Calculated properties

1. antiparallel bilayer of WGe2N4 in AbBcBbA AcCbCcA stacking, stacking notation starts at the bottom, capitals mark anions: r2SCAN+rVV10 (remark: not checked against measurements) stacking energy relative to AbBcBbA BaAcAaB 104.69 meV per unit cell, interlayer gap Δz between the interfacial atomic planes 3.397 Å